First-principles data

| formula | space group | system | functional | calculated smallest valence-to-conduction band gap at the same k-point [eV] | expt. |
|---|---|---|---|---|---|
| 3C-SiC | F-43m | +3.6% shear strain between [001] and [110] | B3LYP | 6.071 | unstrained SiC (cubic, F-43m): smallest direct gap = 6.0 eV (300 K) |